First-principles data

r2SCAN+rVV10 run on methylated amorphous SiO2 (a model of SiOCH), with 2.8 Si-CH3 and 1.4 OH per nm², reaction O-[C3H9Si]* + HfCl4 → O-HfCl3* + [C3H9Si]Cl at a full inhibitor layer of (dimethylamino)trimethylsilane (bound by SiMe3(NMe2) + H* → SiC3H9* + C2H7N; 0.7 per nm²), 1.45 nm² cell (remark: one patch of a glass that a learned potential made; the slab may have a lower form) finished: reacting Si-Cl distance at the transition state = 2.56 Å, reacting Hf-O distance at the transition state = 2.16 Å, reacting Si-O distance at the transition state = 2.08 Å, reacting Hf-Cl distance at the transition state = 2.49 Å
r2SCAN+rVV10 run on OH-terminated disordered RuO2 layer on Ru(0001) at 3.8 OH/nm², modelling native ruthenium oxide, reaction O-[C3H9Si]* + MoCl5 → O-MoCl4* + [C3H9Si]Cl at a full inhibitor layer of (dimethylamino)trimethylsilane (bound by SiMe3(NMe2) + H* → SiC3H9* + C2H7N; 2.5 per nm²), less one molecule per cell,, 1.57 nm² supercell (remark: a surface atom is drawn up, over an unknown barrier; an unconfirmed saddle; one patch of a glass that a learned potential made; other bonds change too) finished: reacting Si-Cl distance at the transition state = 2.35 Å, reacting Mo-O distance at the transition state = 1.84 Å, reacting Si-O distance at the transition state = 2.26 Å, reacting Mo-Cl distance at the transition state = 2.51 Å
r2SCAN+rVV10 run on OH-terminated amorphous TiO2 (4.1 OH nm⁻²), reaction O-[C4H12NSi]* + HfCl4 → O-HfCl3* + [C4H12NSi]Cl* at a full inhibitor layer of bis(dimethylamino)dimethylsilane (bound by SiMe2(NMe2)2 + H* → SiC4H12N* + C2H7N; 2.0 per nm²), less one molecule per cell,, 1.46 nm² supercell (remark: one patch of a glass that a learned potential made) finished: reacting Si-Cl distance at the transition state = 2.34 Å, reacting Hf-O distance at the transition state = 2.05 Å, reacting Si-O distance at the transition state = 2.08 Å, reacting Hf-Cl distance at the transition state = 2.64 Å
r2SCAN+rVV10 run on hydroxylated m-ZrO2(-111) with 4.5 bridging OH/nm², reaction O-[C3H9Si]* + MoO2Cl2 → O-MoO2Cl* + [C3H9Si]Cl at a full inhibitor layer of (dimethylamino)trimethylsilane (bound by SiMe3(NMe2) + H* → SiC3H9* + C2H7N; 3.0 per nm²), 1.33 nm² supercell finished: reacting Si-Cl distance at the transition state = 2.41 Å, reacting Mo-O distance at the transition state = 1.86 Å, reacting Si-O distance at the transition state = 1.91 Å, reacting Mo-Cl distance at the transition state = 2.52 Å